{"compound": "ordered NaTa₀.₅Nb₀.₅S₃", "space_group": "R3", "method": "DFT (PBE)", "V/N [Å3/atom]": 21.8}
{"compound": "Hf2S", "space_group": "P63/mmc", "method": "DFT (PBE)", "V/N [Å3/atom]": 19.5}